AlAs (aluminium arsenide), complex formed by an oxygen-on-arsenic substitution and a missing aluminum atom, charge 0, C3v symmetry, local vibrational mode: the highest of 5, 2-fold degenerate by PBEsol at r²SCAN's lattice (remark: the ground state's spin is unsure) -> harmonic mode frequency ω (64-site supercell, Brillouin zone sampled at one point) 471 1/cm
hydroxyl-covered (0001) face of alpha-Al2O3 with 15.3 bridged OH groups/nm², band of the antisymmetric Mo-O stretch of O bonded to two Al and Mo (mixed with the skeletal bend at Al bonded to six O; one mode per cell) at the reacting site before the step O-H* + (O)2MoF4* → (O)3MoF3* + HF (earlier: MoF6 binds at O-H and loses F as HF, then the grafted group loses F as HF to another O-H), cell area 1.4 nm² by r²SCAN+rVV10 (remark: such values missed their lab check in r2SCAN+rVV10; less sure, as it couples to atoms that were held) -> harmonic vibrational frequency 741 1/cm
bare Rh(111), band of the antisymmetric C-H stretch of CH3 bonded to three Rh (2 modes per cell) at the reacting site after the step InMe3 → InMe2* + Me*, 1.0 nm² cell by rev-vdW-DF2 (remark: such values missed their lab check in r2SCAN+rVV10; the product may have lower forms) -> intensity-weighted band centre (harmonic) 2758 1/cm
InP (indium monophosphide), complex formed by a beryllium-on-indium substitution and an oxygen-on-phosphorus substitution, charge +2, Cs symmetry, local vibrational mode: the highest of 8 found about its light atoms, shared by the defect's Be and O by HSE06 at r²SCAN's lattice -> harmonic mode frequency ω (64-site supercell, Brillouin zone sampled at one point) 1080 1/cm
bixbyite diindium trioxide, interstitial fluorine atom, charge -1, C3 symmetry, local vibrational mode: the 2nd highest of 2, mostly of atoms other than the defect's F, 2-fold degenerate, in a phonon gap by r2SCAN (remark: its lab check passed, but had no case like this; less sure, as it changed much in a smaller cell; may lie within the host's longitudinal optical band) -> harmonic frequency 270 1/cm
bare buckled-dimer Si(100)-p(2×2) surface, band of the bend of CH bonded to two C and Hf (mixed with the C-C stretch of CH bonded to two C and Hf; the 4th highest in wavenumber of 6 such; 2 modes per cell) at the reacting site after the step HfCp(NMe2)3 → Hf(C5H5)(NMe2)2* + NMe2*, cell area 1.2 nm² by r²SCAN+rVV10 (remark: the product may have lower forms) -> intensity-weighted band centre (harmonic) 1031 1/cm, harmonic wavenumber with deuterium substituted for hydrogen 787 1/cm
(-111) facet of monoclinic HfO2 hydroxylated to 2.3 terminal and 2.3 bridging OH sites per nm², band of the rock of CH2 bonded to two C (mixed with the rock of CH3 bonded to C; one mode per cell) at the reacting site after the step O-H* + Ru(EtCp)(dmpd) → O-Ru(EtCp)* + Hdmpd (dmpd = 2,4-dimethylpentadienyl), cell area 1.3 nm² by PBEsol (remark: such values missed their lab check in r2SCAN+rVV10; the product may have lower forms) -> harmonic vibrational frequency 759 1/cm
hafnon (hafnium(IV) silicate), complex formed by a boron-on-silicon substitution and an yttrium-on-hafnium substitution, charge 0, Cs symmetry, local vibrational mode: the 3rd highest of 3, in a phonon gap by r2SCAN (remark: its lab check passed, but had no case like this) -> harmonic frequency 791 1/cm, harmonic LVM frequency for ¹⁰B instead of ¹¹B at the defect B site 799 1/cm
clean Ru(0001), band of the up-and-down vibration of H bonded to three Ru (mixed with the in-plane vibration of H bonded to three Ru; 3 modes per cell) at the reacting site after the step SiH3* → SiH2* + H* (earlier: SiH4 dissociates at its bond to H), cell area 1.0 nm² by PBEsol (remark: such values missed their lab check in r2SCAN+rVV10; other bonds also changed, which the equation doesn't show; the product may have lower forms) -> intensity-weighted band centre (harmonic) 1287 1/cm
α-cristobalite SiO2(101) surface with 4.9 single silanol groups per nm², band of the Si-O stretch of OH bonded to Si (mixed with the motion of the slab's own bonds; 4 modes per cell) at the reacting site after the step O-HfCl3* + glycol → O-HfCl2(OCH2CH2OH)* + HCl (earlier: HfCl4 binds at O-H and loses Cl as HCl), cell area 1.6 nm² by rev-vdW-DF2 (remark: such values missed their lab check in r2SCAN+rVV10; the product may have lower forms) -> intensity-weighted band centre (harmonic) 941 1/cm
zinc-blende GaAs (F-43m), B on Ga's site next to a vacancy of As, charge +1, Cs symmetry, local vibrational mode: the highest of 3 by HSE06 at r²SCAN's lattice -> harmonic mode frequency ω (64-site supercell, Brillouin zone sampled at one point) 637 1/cm
GaN (gallium mononitride), complex formed by a germanium-on-gallium substitution and a native nitrogen interstitial, charge +1, C1 but nearly Cs symmetry, local vibrational mode: the 3rd highest of 4, mostly of atoms other than the defect's N by r2SCAN (remark: may lie within the host's longitudinal optical band) -> harmonic frequency 773 1/cm, harmonic vibrational frequency with the defect's ¹⁴N replaced by ¹⁵N 771 1/cm, harmonic frequency with ¹⁵N substituted for ¹⁴N at an N site 1.34 Å from the defect N atom 754 1/cm
β-Si3N4(0001) with 6.0 NH2 and 6.0 NH per nm², band of the antisymmetric N-H stretch of hydrogen-bonded NH2 bonded to Hf and Si (one mode per cell) at the reacting site after the step N-HfCl3* + N2H4 → N-HfCl2(NHNH2)* + HCl (earlier: HfCl4 binds at N-H and loses Cl as HCl), 1.5 nm² cell by PBEsol (remark: such values missed their lab check in r2SCAN+rVV10; the product may have lower forms) -> harmonic vibrational frequency 3403 1/cm
zinc-blende ZnS(110), with one H2S for each top Zn, a third of them split into SH and H, band of the S-H stretch of weakly hydrogen-bonded SH2 bonded to Zn (one mode per cell) at the reacting site after the step S-H* + HfCl4 → S-HfCl3* + HCl, 1.2 nm² cell by r²SCAN+rVV10 (remark: the product may have lower forms) -> harmonic vibrational frequency 2435 1/cm, harmonic wavenumber with deuterium substituted for hydrogen 1750 1/cm
wurtzite AlN (P63mc), Y on Al's site next to interstitial N, charge +2, C1 symmetry, local vibrational mode: the only one, mainly a stretch of N-N by PBEsol at r²SCAN's lattice -> harmonic frequency 1710 1/cm
clean Mo(110), band of the torsion of CH3 bonded to three Mo (one mode per cell) at the reacting site after the step NMe2* → NMe* + CH3* (earlier: NMe2 is adsorbed alone), cell area 1.1 nm² by rev-vdW-DF2 (remark: such values missed their lab check in r2SCAN+rVV10; the product may have lower forms) -> harmonic vibrational frequency 452 1/cm
zincblende Si0.5Ge0.5, complex formed by a boron-on-germanium substitution and an antimony-on-silicon substitution, an ordered alloy, charge 0, C3v symmetry, local vibrational mode: the 2nd highest of 3 by r2SCAN -> harmonic frequency 525 1/cm, harmonic mode frequency ω (64-site supercell, Brillouin zone sampled at one point) 499 1/cm, harmonic LVM frequency for ¹⁰B instead of ¹¹B at the defect B site 545 1/cm
diamond-cubic Ge (Fd-3m), Al on Ge's site next to C on Ge's site, at the measured lattice, charge -1, C3v symmetry, local vibrational mode: the 2nd highest of 4, 2-fold degenerate by HSE06 -> harmonic mode frequency ω (64-site supercell, Brillouin zone sampled at one point) 544 1/cm
amorphous InGaZnO4 with 6.9 OH/nm², band of the torsion of OH bonded to Ga (one mode per cell) at the reacting site before the step O-HfCl3* + H2O → O-HfCl2(OH)* + HCl (earlier: HfCl4 binds at O-H and loses Cl as HCl), cell area 1.2 nm² by PBEsol (remark: such values missed their lab check in r2SCAN+rVV10; one small patch, and a learned potential made the glass; other bonds also changed, which the equation doesn't show) -> harmonic vibrational frequency 657 1/cm
MgO (Fm-3m), N on O's site next to Ti on Mg's site, charge +1, C4v symmetry, local vibrational mode: the only one, mainly a stretch of Ti-N by r2SCAN (remark: its lab check passed, but had no case like this) -> harmonic frequency 831 1/cm, harmonic vibrational frequency with the defect's ¹⁴N replaced by ¹⁵N 811 1/cm, harmonic ν̃ (⁴⁶Ti in place of ⁴⁸Ti at one Ti 1.81 Å from the defect's N) 834 1/cm
clean Ir(111), band of the bend of CH bonded to two C and Ru (mixed with the C-C stretch of CH bonded to two C and Ru; the highest in wavenumber of 6 such; 2 modes per cell) at the reacting site after the step RuCp2 → Ru(C5H5)* + C5H5*, cell area 1.0 nm² by rev-vdW-DF2 (remark: such values missed their lab check in r2SCAN+rVV10; the product may have lower forms) -> intensity-weighted band centre (harmonic) 1403 1/cm
diamond (carbon), native carbon interstitial, charge -1, D2 but nearly D2d symmetry, local vibrational mode: the highest of 2, mainly a stretch of C-C by RPBE at r²SCAN's lattice -> harmonic frequency 1897 1/cm
2H-moly disulfide (P63/mmc), complex formed by a carbon-on-sulfur substitution and a missing sulfur atom, 2H polytype, at the measured lattice, charge -1, Cs but nearly C3v symmetry, local vibrational mode: the highest of 3 by RPBE -> harmonic frequency 715 1/cm
ZnO (zinc monoxide), complex formed by a copper-on-zinc substitution and a silicon-on-zinc substitution, charge +2, C1 symmetry, local vibrational mode: the 4th highest of 4, mostly of atoms other than the defect's Si by r2SCAN (remark: its lab check passed, but had no case like this) -> harmonic frequency 771 1/cm, harmonic wavenumber for ²⁸Si → ³⁰Si isotopic substitution at the Si atom of the defect 771 1/cm